Computed values

Q: What does transition-state theory on r2SCAN+rVV10 give for the reaction O-AlMe(OiPr)* + H2O → O-Al(OH)(OiPr)* + CH4 (co-reactant's ligand exchange; following O-H* + AlMe2(OiPr) → O-AlMe(OiPr)* + CH4; the grafted Al is bonded to two O of the surface) on OH-terminated amorphous InGaZnO4 (6.9 OH/nm²) (1.16 nm² surface cell) (remark: this method missed its lab check on barriers; one patch of a glass that a learned potential made)?
A: The log10 of the rate constant of crossing the barrier in s⁻¹ (from the adsorbed state, 400 °C) is 3.5.

Task: estimate the transition-state theory on HSE06-D3(BJ)//r2SCAN+rVV10 result for the etch step *Ti + *OH + HCl(g) → *Ti-Cl + H2O(g) (HCl turning OH into H2O; once the site has reacted with 1 HCl) on clean anatase TiO2(101) (1.16 nm² surface cell) (remark: not checked against measurements; the barrier may be largely the molecule's release from another site; the products lie above the transition state).
Answer: log10 of the rate of crossing the barrier in s⁻¹ (from the gas at 1 Torr, per free site, 250 °C) 4.3, log10 of the rate of crossing the barrier in s⁻¹ (from the gas at 1 Torr, per free site, 600 °C) 3.7, log10 of the rate constant of crossing the barrier in s⁻¹ (from the adsorbed state, 25 °C) 4.0, log10 of the rate constant of crossing the barrier in s⁻¹ (from the adsorbed state, 250 °C) 7.9 and log10 of the rate constant of crossing the barrier in s⁻¹ (from the adsorbed state, 600 °C) 9.9

Q: What does r2SCAN meta-GGA give for a single Sn impurity atom in amorphous BN with sp² bonding (for q = 0, averaged over cells with only the lowest-energy site of each counted) (remark: the glass is a bond-switching model; the guest binds to a flaw of the glass in some cells; an electronic state is unsure)?
A: The Bader charge of Sn is 1.16 e and the net spin moment is 0 μB.

Task: estimate the scalar-relativistic r2SCAN result for an isolated system of one neutral calcium atom and one neutral silver atom (lowest-energy state found, ratio of the interatomic potential to the unscreened nuclear repulsion) (remark: not checked against measurements).
Answer: screening function (2 Å apart) 0.000132, screening function (2.2 Å apart) -8.06e-05 and screening function (2.4 Å apart) -0.000208